{"formula": "In5Pt2Mg4", "sg": "No. 10", "xc": "DFT-r2SCAN", "mean Bader basin volume (Mg) [Å³]": 6.4, "mean Bader basin volume (Pt) [Å³]": 29.6, "mean Bader basin volume (In) [Å³]": 29.2}
{"formula": "Sr6YAlB6O18", "sg": "No. 148", "xc": "DFT-r2SCAN", "mean Bader basin volume (Sr) [Å³]": 16.3, "mean Bader basin volume (Y) [Å³]": 12.2, "mean Bader basin volume (Al) [Å³]": 3.2, "mean Bader basin volume (B) [Å³]": 1.5, "mean Bader basin volume (O) [Å³]": 14.8}
{"formula": "La2Nb2N5", "sg": "C2/m", "xc": "DFT-r2SCAN", "mean Bader basin volume (La) [Å³]": 19.1, "mean Bader basin volume (Nb) [Å³]": 11.4, "mean Bader basin volume (N) [Å³]": 14.2}
{"formula": "ULa2Rb2Se6", "sg": "No. 12", "xc": "r2SCAN+rVV10", "mean Bader basin volume (Rb) [Å³]": 29.9, "mean Bader basin volume (La) [Å³]": 22.4, "mean Bader basin volume (U) [Å³]": 21.1, "mean Bader basin volume (Se) [Å³]": 40.9}